DFT results

Formula; Space group; Theory; Result
CsInThCl6; P-31c, No. 163; r²SCAN+rVV10; "electrons per atom (filled shells, Th 5f) 0.6; band centre from the valence band top (filled shells, Th 5f) -2.00 eV; electrons per atom (filled shells, Cl 3p) 5.4; band centre from the valence band top (filled shells, Cl 3p) -2.25 eV"
Ag2TeSe4; Pbam, No. 55; r²SCAN+rVV10; "electrons per atom (filled shells, Ag 4d) 9.8; band centre from the Fermi level (filled shells, Ag 4d) -4.13 eV; electrons per atom (filled shells, Te 5s) 2.0; band centre from the Fermi level (filled shells, Te 5s) -11.72 eV; electrons per atom (filled shells, Te 5p) 3.4; band centre from the Fermi level (filled shells, Te 5p) -4.26 eV"
Rb4V6O12(TeO6)(TeO3)2; R-3c, No. 167; r2SCAN meta-GGA; "electrons per atom (filled shells, Te 5p) 1.5; band centre from the valence band top (filled shells, Te 5p) -4.92 eV; electrons per atom (filled shells, O 2p) 4.8; band centre from the valence band top (filled shells, O 2p) -2.22 eV"
K5Na3I8; R-3m, No. 166; r²SCAN+rVV10; "electrons per atom (filled shells, K 3p) 6.0; band centre from the valence band top (filled shells, K 3p) -12.33 eV; electrons per atom (filled shells, I 5p) 5.7; band centre from the valence band top (filled shells, I 5p) -0.71 eV"